{"formula": "monolayer PtSeS stacked on monolayer GaGeTe", "xc": "r2SCAN+rVV10 with HSE06 band edges", "conduction band discontinuity ΔE_c (positive if higher in the top layer) [eV]": -0.733}
{"formula": "MgAl₂Se₄ (0001) (R-3m) deposited on BaTiO₃ (100) (P4mm)", "xc": "r2SCAN+rVV10", "work of separation [J/m²]": 0.313, "shortest distance across the interface [Å]": 3.19, "interface dipole potential step ΔV [eV]": -0.266}
{"formula": "CaF₂ (111) (Fm-3m)/SnO (001) (P4/nmm) heterostructure, lattice match 2", "xc": "r2SCAN+rVV10 with HSE06 band edges", "valence band discontinuity ΔE_v (positive if higher in the film) [eV]": -5.58, "conduction band discontinuity ΔE_c (positive if higher in the film) [eV]": 3.67}
{"formula": "MgGaAlTe4", "sg": "I-4", "xc": "r2SCAN", "magnetic moment per atom [μB/atom]": 0.0}
{"formula": "Cu in contact with HfSiO₄", "xc": "r2SCAN", "remark": "a learned potential made the glass; this method failed a lab check: effective work function on HfO₂", "effective metal work function [eV]": 4.50}
{"formula": "CaO (100) (Fm-3m)/NaF (100) (Fm-3m) heterostructure", "xc": "r2SCAN+rVV10 with HSE06 band edges", "valence band discontinuity ΔE_v (positive if higher in the film) [eV]": 3.49, "conduction band discontinuity ΔE_c (positive if higher in the film) [eV]": -0.0377}
{"formula": "P63/mmc Ti2AlC(0001) on F-43m BAs(110)", "xc": "r2SCAN+rVV10", "remark": "this method failed a lab check: work of separation", "work of separation [J/m²]": 3.71}
{"formula": "BeTe (100) (F-43m)/MgF₂ (100) (P4₂/mnm) heterostructure", "xc": "r2SCAN+rVV10 with HSE06 band edges", "valence band discontinuity ΔE_v (positive if higher in the film) [eV]": 7.25, "conduction band discontinuity ΔE_c (positive if higher in the film) [eV]": 4.53e-05}
{"formula": "Au (111) (Fm-3m) deposited on Sr₃P₂O₈ (0001) (R-3m)", "xc": "r2SCAN+rVV10", "shortest distance across the interface [Å]": 3.02, "interface dipole potential step ΔV [eV]": 1.53}
{"formula": "Au (100) (Fm-3m) deposited on Pb₂ZrTiO₆ (110) (I4mm) [perovskite (100)]", "xc": "r2SCAN+rVV10", "remark": "this method failed a lab check: work of separation", "work of separation [J/m²]": 1.05}
{"formula": "Ta (110) (Im-3m) deposited on InN (10-10) (P6₃mc)", "xc": "r2SCAN+rVV10", "remark": "this method failed a lab check: work of separation", "work of separation [J/m²]": 3.92}
{"formula": "NbP (101) (I4₁md) deposited on Pt₂B (0001) (P6₃/mmc)", "xc": "r2SCAN+rVV10", "work of separation [J/m²]": 3.62, "shortest distance across the interface [Å]": 2.31, "work function difference (film minus the substrate) [eV]": -0.949}